Relaxed structures from a DFT study of interstitial N at the perfect basal screw dislocation in GaN (P63mc)

They can include metastable forms and reference structures, such as a clean host or a free molecule. Learned potentials proposed many of the starting structures, and made any amorphous part.

The defect in the perfect supercell (Ga288N289, charge +3), relaxed in r2SCAN:
577
Lattice="16.5425 -15.5511 0 16.5425 15.5511 0 0 0 12.7345" pbc="T T T"
N 15.608 -13.59 1.587
Ga 17.462 -12.958 1.587
N 11.954 -11.011 1.587
N 17.462 -11.03 1.587
Ga 15.623 -10.352 1.587
Ga 21.151 -10.34 1.587
N 10.117 -8.42 1.587
N 15.628 -8.415 1.587
N 21.135 -8.404 1.587
Ga 11.951 -7.771 1.587
Ga 17.462 -7.76 1.587
Ga 22.976 -7.769 1.587
N 6.443 -5.829 1.587
N 11.954 -5.824 1.587
N 17.463 -5.818 1.587
N 22.971 -5.822 1.587
Ga 10.12 -5.189 1.587
Ga 15.626 -5.175 1.587
Ga 21.133 -5.179 1.587
Ga 26.635 -5.195 1.587
N 4.597 -3.235 1.587
N 10.116 -3.236 1.587
N 15.625 -3.227 1.587
N 21.134 -3.23 1.587
N 26.641 -3.239 1.587
Ga 6.455 -2.604 1.587
Ga 11.957 -2.594 1.587
Ga 17.462 -2.586 1.587
Ga 22.968 -2.594 1.587
Ga 28.468 -2.612 1.587
N 6.443 -0.646 1.587
N 11.955 -0.642 1.587
N 17.463 -0.635 1.587
N 22.973 -0.641 1.587
N 28.483 -0.648 1.587
N 1.436 -0.358 1.587
Ga 4.639 0.018 1.587
Ga 10.125 -0.006 1.587
Ga 15.627 0.001 1.587
Ga 21.134 0 1.587
Ga 26.623 -0.005 1.587
Ga 31.675 0.145 1.587
N 10.108 1.946 1.587
N 26.654 1.945 1.587
N 4.598 1.957 1.587
N 15.625 1.956 1.587
N 21.139 1.955 1.587
Ga 6.46 2.598 1.587
Ga 11.95 2.584 1.587
Ga 17.462 2.59 1.587
Ga 22.976 2.586 1.587
Ga 28.477 2.596 1.587
N 6.431 4.543 1.587
N 11.941 4.537 1.587
N 22.983 4.54 1.587
N 17.462 4.552 1.587
Ga 10.105 5.177 1.587
Ga 15.622 5.176 1.587
Ga 21.145 5.169 1.587
Ga 26.651 5.182 1.587
N 10.099 7.13 1.587
N 21.149 7.127 1.587
N 15.621 7.15 1.587
Ga 11.935 7.759 1.587
Ga 17.461 7.762 1.587
Ga 22.99 7.763 1.587
N 11.937 9.718 1.587
N 17.457 9.796 1.587
Ga 15.529 10.243 1.587
Ga 21.158 10.345 1.587
N 15.551 12.228 1.587
Ga 17.432 12.295 1.587
N 17.035 14.583 1.589
N 18.399 -13.558 3.207
Ga 14.683 -12.917 3.212
N 14.707 -10.995 3.181
N 20.223 -10.987 3.179
Ga 12.858 -10.355 3.18
Ga 18.382 -10.351 3.18
N 12.871 -8.413 3.179
N 18.379 -8.414 3.177
N 23.887 -8.417 3.179
Ga 9.2 -7.782 3.18
Ga 14.706 -7.766 3.179
Ga 20.218 -7.764 3.181
N 9.2 -5.829 3.179
N 14.709 -5.821 3.178
N 20.216 -5.82 3.179
N 25.724 -5.829 3.18
Ga 7.368 -5.197 3.18
Ga 12.872 -5.182 3.179
Ga 18.38 -5.174 3.179
Ga 23.886 -5.185 3.18
N 7.359 -3.24 3.178
N 12.871 -3.232 3.179
N 18.38 -3.227 3.179
N 23.888 -3.233 3.179
N 29.391 -3.245 3.183
Ga 3.7 -2.629 3.185
Ga 9.206 -2.601 3.179
Ga 14.709 -2.589 3.179
Ga 20.216 -2.588 3.179
Ga 25.719 -2.601 3.181
N 3.738 -0.655 3.202
N 31.204 -0.662 3.209
N 9.201 -0.647 3.178
N 14.709 -0.637 3.179
N 20.218 -0.636 3.179
N 25.728 -0.646 3.182
Ga 7.381 -0.005 3.178
Ga 12.874 -0.003 3.179
Ga 18.381 0.001 3.179
Ga 23.884 -0.004 3.18
Ga 29.312 -0.003 3.219
N 7.353 1.945 3.181
N 23.897 1.948 3.179
N 29.411 1.942 3.18
N 12.867 1.951 3.179
N 18.382 1.957 3.178
Ga 3.732 2.646 3.179
Ga 9.201 2.588 3.18
Ga 14.705 2.588 3.179
Ga 20.219 2.589 3.18
Ga 25.728 2.589 3.18
N 9.186 4.538 3.18
N 14.702 4.546 3.178
N 20.22 4.548 3.18
N 25.74 4.539 3.179
Ga 7.355 5.186 3.181
Ga 12.858 5.168 3.18
Ga 18.382 5.177 3.179
Ga 23.899 5.176 3.18
N 12.852 7.124 3.181
N 23.903 7.131 3.18
N 18.382 7.151 3.178
Ga 14.686 7.735 3.195
Ga 20.239 7.744 3.182
Ga 9.183 7.769 3.18
N 14.676 9.697 3.205
N 20.246 9.709 3.184
Ga 12.833 10.344 3.188
Ga 18.42 10.27 3.245
N 18.395 12.278 3.205
Ga 14.674 12.913 3.193
Ga 2.108 0.175 3.602
N 15.625 -13.595 4.771
Ga 17.437 -12.907 4.811
N 11.953 -11.011 4.771
N 17.46 -10.988 4.775
Ga 15.617 -10.342 4.779
Ga 21.145 -10.35 4.78
N 10.117 -8.42 4.771
N 15.625 -8.406 4.772
N 21.134 -8.41 4.772
Ga 11.952 -7.773 4.772
Ga 17.462 -7.763 4.771
Ga 22.974 -7.772 4.772
N 6.447 -5.831 4.773
N 11.955 -5.825 4.771
N 17.463 -5.819 4.77
N 22.97 -5.824 4.771
Ga 10.12 -5.19 4.771
Ga 15.626 -5.178 4.771
Ga 21.133 -5.179 4.771
Ga 26.633 -5.196 4.775
N 4.603 -3.241 4.774
N 10.115 -3.237 4.771
N 15.626 -3.229 4.77
N 21.134 -3.23 4.771
N 26.639 -3.241 4.773
Ga 6.458 -2.615 4.774
Ga 11.956 -2.595 4.771
Ga 17.462 -2.587 4.771
Ga 22.968 -2.594 4.772
Ga 28.467 -2.615 4.782
N 6.475 -0.657 4.778
N 28.464 -0.658 4.795
N 0.919 -0.649 4.792
N 11.954 -0.643 4.771
N 17.463 -0.636 4.77
N 22.973 -0.641 4.772
Ga 4.69 -0.002 4.828
Ga 10.124 -0.006 4.771
Ga 15.627 0 4.77
Ga 21.134 -0.001 4.771
Ga 26.619 -0.005 4.782
Ga 32.154 0.017 4.786
N 4.599 1.944 4.772
N 10.109 1.946 4.772
N 26.652 1.945 4.771
N 15.624 1.956 4.77
N 21.139 1.953 4.77
Ga 6.455 2.598 4.775
Ga 11.951 2.584 4.772
Ga 17.463 2.588 4.771
Ga 22.976 2.586 4.771
Ga 28.477 2.596 4.78
N 6.43 4.541 4.771
N 11.942 4.538 4.773
N 17.464 4.547 4.77
N 22.982 4.54 4.771
Ga 10.107 5.177 4.772
Ga 15.621 5.165 4.775
Ga 21.144 5.171 4.774
Ga 26.652 5.181 4.772
N 10.099 7.129 4.772
N 15.62 7.123 4.778
N 21.147 7.129 4.776
Ga 17.455 7.741 4.785
Ga 11.935 7.761 4.775
Ga 22.989 7.762 4.773
N 11.932 9.718 4.778
N 17.451 9.706 4.793
Ga 15.613 10.341 4.781
Ga 21.163 10.347 4.784
N 15.624 12.313 4.767
Ga 17.457 12.928 4.783
N 18.381 -13.608 6.363
Ga 14.691 -12.951 6.374
N 14.708 -11.009 6.363
N 20.216 -11.009 6.362
Ga 12.865 -10.363 6.365
Ga 18.387 -10.347 6.37
N 12.872 -8.417 6.363
N 18.38 -8.409 6.364
N 23.887 -8.419 6.363
Ga 9.2 -7.783 6.364
Ga 14.705 -7.765 6.365
Ga 20.218 -7.764 6.365
N 9.202 -5.83 6.364
N 14.709 -5.82 6.363
N 20.216 -5.819 6.363
N 25.722 -5.83 6.365
Ga 7.37 -5.198 6.367
Ga 12.873 -5.182 6.363
Ga 18.379 -5.176 6.363
Ga 23.884 -5.187 6.364
N 7.362 -3.242 6.366
N 12.871 -3.232 6.362
N 18.379 -3.227 6.362
N 23.887 -3.235 6.364
N 29.406 -3.241 6.363
Ga 3.687 -2.612 6.367
Ga 9.207 -2.602 6.364
Ga 14.709 -2.59 6.362
Ga 20.215 -2.589 6.362
Ga 25.719 -2.601 6.366
N 3.679 -0.647 6.364
N 9.207 -0.648 6.366
N 14.709 -0.639 6.362
N 20.218 -0.638 6.362
N 25.723 -0.648 6.369
N 31.246 -0.648 6.357
Ga 1.844 -0.005 6.427
Ga 7.389 -0.006 6.376
Ga 12.875 -0.004 6.362
Ga 18.38 0 6.362
Ga 23.883 -0.004 6.366
Ga 29.396 -0.005 6.371
N 7.354 1.944 6.365
N 12.866 1.949 6.363
N 23.896 1.949 6.363
N 29.41 1.944 6.362
N 18.381 1.954 6.362
Ga 3.685 2.601 6.369
Ga 9.2 2.588 6.364
Ga 14.705 2.584 6.364
Ga 20.22 2.585 6.363
Ga 25.728 2.588 6.365
N 9.186 4.538 6.364
N 14.701 4.539 6.365
N 20.223 4.541 6.364
N 25.739 4.539 6.363
Ga 7.354 5.184 6.365
Ga 12.863 5.173 6.364
Ga 18.385 5.169 6.366
Ga 23.899 5.176 6.364
N 12.86 7.13 6.364
N 18.386 7.128 6.367
N 23.904 7.13 6.364
Ga 9.182 7.769 6.364
Ga 14.696 7.758 6.367
Ga 20.226 7.758 6.365
N 14.697 9.72 6.365
N 20.222 9.721 6.364
Ga 18.387 10.345 6.376
Ga 12.853 10.351 6.366
N 18.384 12.311 6.362
Ga 14.691 12.944 6.367
N 15.626 -13.606 7.955
Ga 17.456 -12.946 7.955
N 11.953 -11.013 7.955
N 17.463 -11.007 7.955
Ga 15.623 -10.356 7.955
Ga 21.142 -10.361 7.955
N 10.118 -8.421 7.955
N 15.626 -8.413 7.955
N 21.133 -8.416 7.955
Ga 11.953 -7.775 7.955
Ga 17.46 -7.762 7.955
Ga 22.971 -7.774 7.955
N 6.441 -5.831 7.955
N 11.957 -5.826 7.955
N 17.462 -5.818 7.955
N 22.968 -5.826 7.955
Ga 10.122 -5.191 7.955
Ga 15.626 -5.176 7.955
Ga 21.133 -5.178 7.955
Ga 26.64 -5.194 7.955
N 4.602 -3.239 7.955
N 10.118 -3.238 7.955
N 15.625 -3.228 7.955
N 21.132 -3.23 7.955
N 26.647 -3.239 7.955
Ga 6.449 -2.606 7.955
Ga 11.958 -2.596 7.955
Ga 17.462 -2.588 7.955
Ga 22.967 -2.594 7.955
Ga 28.477 -2.606 7.955
N 0.899 -0.665 7.955
N 28.488 -0.65 7.955
N 6.443 -0.649 7.955
N 11.959 -0.644 7.955
N 17.464 -0.637 7.955
N 22.97 -0.642 7.955
Ga 4.62 -0.004 7.955
Ga 10.131 -0.006 7.955
Ga 15.627 -0.002 7.955
Ga 21.132 -0.002 7.955
Ga 26.641 -0.007 7.955
Ga 32.146 -0.003 7.955
N 4.596 1.944 7.955
N 10.111 1.946 7.955
N 26.654 1.945 7.955
N 15.624 1.951 7.955
N 21.139 1.951 7.955
Ga 6.443 2.592 7.955
Ga 11.952 2.586 7.955
Ga 17.462 2.585 7.955
Ga 22.974 2.587 7.955
Ga 28.481 2.59 7.955
N 6.429 4.539 7.955
N 11.943 4.539 7.955
N 17.461 4.541 7.955
N 22.981 4.54 7.955
Ga 10.108 5.177 7.955
Ga 15.622 5.171 7.955
Ga 21.143 5.173 7.955
Ga 26.654 5.18 7.955
N 10.102 7.13 7.955
N 15.622 7.131 7.955
N 21.145 7.131 7.955
Ga 11.938 7.763 7.955
Ga 17.46 7.757 7.955
Ga 22.985 7.763 7.955
N 11.939 9.72 7.955
N 17.457 9.721 7.955
Ga 15.615 10.348 7.955
Ga 21.151 10.35 7.955
N 15.619 12.31 7.955
Ga 17.454 12.925 7.955
N 18.381 -13.608 9.547
Ga 14.691 -12.951 9.536
N 14.708 -11.009 9.546
N 20.216 -11.009 9.547
Ga 12.865 -10.363 9.545
Ga 18.387 -10.347 9.539
N 12.872 -8.417 9.547
N 18.38 -8.409 9.546
N 23.887 -8.419 9.546
Ga 9.2 -7.783 9.546
Ga 14.705 -7.765 9.544
Ga 20.218 -7.764 9.544
N 9.202 -5.83 9.546
N 14.709 -5.82 9.546
N 20.216 -5.819 9.546
N 25.722 -5.83 9.544
Ga 7.37 -5.198 9.543
Ga 12.873 -5.182 9.546
Ga 18.379 -5.176 9.547
Ga 23.884 -5.187 9.545
N 7.362 -3.242 9.544
N 12.871 -3.232 9.547
N 18.379 -3.227 9.547
N 23.887 -3.235 9.545
N 29.406 -3.241 9.546
Ga 3.687 -2.612 9.542
Ga 9.207 -2.602 9.545
Ga 14.709 -2.59 9.547
Ga 20.215 -2.589 9.547
Ga 25.719 -2.601 9.543
N 3.679 -0.647 9.546
N 9.207 -0.648 9.544
N 14.709 -0.639 9.548
N 20.218 -0.638 9.547
N 25.723 -0.648 9.54
Ga 1.844 -0.005 9.482
Ga 7.389 -0.006 9.534
Ga 12.875 -0.004 9.547
Ga 18.38 0 9.547
Ga 23.883 -0.004 9.544
Ga 29.396 -0.005 9.538
N 7.354 1.944 9.544
N 12.866 1.949 9.546
N 23.896 1.948 9.546
N 29.41 1.944 9.547
N 18.381 1.954 9.547
Ga 3.685 2.601 9.54
Ga 9.2 2.588 9.545
Ga 14.705 2.584 9.546
Ga 20.22 2.585 9.546
Ga 25.728 2.588 9.544
N 9.186 4.538 9.546
N 14.701 4.539 9.545
N 20.223 4.541 9.545
N 25.739 4.539 9.546
Ga 7.354 5.184 9.544
Ga 12.863 5.173 9.546
Ga 18.385 5.169 9.543
Ga 23.899 5.176 9.546
N 12.86 7.13 9.546
N 18.386 7.128 9.543
N 23.904 7.13 9.546
Ga 9.182 7.769 9.545
Ga 14.696 7.758 9.542
Ga 20.226 7.758 9.544
N 14.697 9.72 9.544
N 20.222 9.721 9.546
Ga 18.387 10.345 9.534
Ga 12.853 10.351 9.543
N 18.384 12.311 9.547
Ga 14.691 12.944 9.542
N 31.246 -0.648 9.553
N 15.625 -13.595 11.139
Ga 17.437 -12.907 11.098
N 11.953 -11.011 11.139
N 17.46 -10.988 11.135
Ga 15.617 -10.342 11.13
Ga 21.145 -10.35 11.129
N 10.117 -8.42 11.138
N 15.625 -8.406 11.138
N 21.134 -8.41 11.137
Ga 11.952 -7.773 11.137
Ga 17.462 -7.763 11.138
Ga 22.974 -7.772 11.137
N 6.447 -5.831 11.136
N 11.955 -5.825 11.138
N 17.463 -5.819 11.139
N 22.97 -5.824 11.138
Ga 10.12 -5.19 11.138
Ga 15.626 -5.178 11.139
Ga 21.133 -5.179 11.138
Ga 26.633 -5.196 11.134
N 4.603 -3.241 11.135
N 10.115 -3.237 11.139
N 15.626 -3.229 11.139
N 21.134 -3.23 11.138
N 26.639 -3.241 11.136
Ga 6.458 -2.615 11.135
Ga 11.956 -2.595 11.138
Ga 17.462 -2.587 11.139
Ga 22.968 -2.594 11.137
Ga 28.467 -2.615 11.128
N 6.475 -0.657 11.131
N 28.464 -0.658 11.114
N 0.919 -0.649 11.118
N 11.954 -0.643 11.139
N 17.463 -0.636 11.139
N 22.973 -0.641 11.137
Ga 4.69 -0.002 11.081
Ga 10.124 -0.006 11.138
Ga 15.627 0 11.139
Ga 21.134 -0.001 11.138
Ga 26.62 -0.005 11.127
Ga 32.154 0.017 11.123
N 4.599 1.944 11.137
N 10.109 1.946 11.138
N 26.652 1.945 11.138
N 15.624 1.956 11.139
N 21.139 1.953 11.139
Ga 6.455 2.598 11.134
Ga 11.951 2.584 11.137
Ga 17.463 2.588 11.139
Ga 22.976 2.586 11.138
Ga 28.477 2.596 11.129
N 6.43 4.541 11.138
N 11.942 4.538 11.136
N 17.464 4.547 11.139
N 22.982 4.54 11.138
Ga 10.107 5.177 11.137
Ga 15.621 5.165 11.134
Ga 21.144 5.171 11.135
Ga 26.652 5.181 11.137
N 10.099 7.129 11.137
N 15.62 7.123 11.132
N 21.147 7.129 11.134
Ga 17.455 7.741 11.124
Ga 11.935 7.761 11.134
Ga 22.989 7.762 11.136
N 11.932 9.718 11.131
N 17.451 9.706 11.117
Ga 15.613 10.341 11.129
Ga 21.162 10.347 11.125
N 15.624 12.313 11.142
Ga 17.457 12.928 11.126
Ga 2.108 0.175 12.308
N 18.399 -13.558 12.703
Ga 14.683 -12.917 12.697
N 14.707 -10.995 12.728
N 20.223 -10.987 12.73
Ga 12.858 -10.355 12.73
Ga 18.382 -10.351 12.73
N 12.871 -8.413 12.731
N 18.379 -8.414 12.732
N 23.887 -8.417 12.73
Ga 9.2 -7.782 12.729
Ga 14.706 -7.766 12.731
Ga 20.218 -7.764 12.729
N 9.2 -5.829 12.73
N 14.709 -5.821 12.731
N 20.216 -5.82 12.73
N 25.724 -5.829 12.729
Ga 7.368 -5.197 12.729
Ga 12.872 -5.182 12.73
Ga 18.38 -5.174 12.73
Ga 23.886 -5.185 12.729
N 7.359 -3.24 12.732
N 12.871 -3.232 12.73
N 18.38 -3.227 12.73
N 23.888 -3.233 12.73
N 29.391 -3.245 12.727
Ga 3.7 -2.629 12.725
Ga 9.206 -2.601 12.73
Ga 14.709 -2.589 12.73
Ga 20.216 -2.588 12.73
Ga 25.719 -2.601 12.728
N 3.738 -0.655 12.707
N 31.204 -0.662 12.7
N 9.201 -0.647 12.731
N 14.709 -0.637 12.73
N 20.218 -0.636 12.73
N 25.728 -0.646 12.728
Ga 7.381 -0.005 12.732
Ga 12.874 -0.003 12.73
Ga 18.381 0.001 12.73
Ga 23.884 -0.004 12.729
Ga 29.313 -0.003 12.691
N 7.353 1.945 12.729
N 23.897 1.948 12.73
N 29.411 1.941 12.729
N 12.867 1.951 12.73
N 18.382 1.957 12.731
Ga 3.732 2.646 12.73
Ga 9.201 2.588 12.729
Ga 14.705 2.588 12.731
Ga 20.219 2.589 12.73
Ga 25.728 2.589 12.729
N 9.186 4.538 12.729
N 14.702 4.546 12.732
N 20.22 4.548 12.729
N 25.74 4.539 12.73
Ga 7.355 5.186 12.728
Ga 12.858 5.168 12.729
Ga 18.382 5.177 12.73
Ga 23.899 5.176 12.729
N 12.852 7.124 12.729
N 23.903 7.131 12.73
N 18.382 7.151 12.731
Ga 14.686 7.735 12.714
Ga 20.239 7.744 12.727
Ga 9.183 7.769 12.729
N 14.676 9.697 12.704
N 20.246 9.709 12.725
Ga 12.833 10.344 12.722
Ga 18.42 10.27 12.665
N 18.395 12.278 12.705
Ga 14.674 12.913 12.716
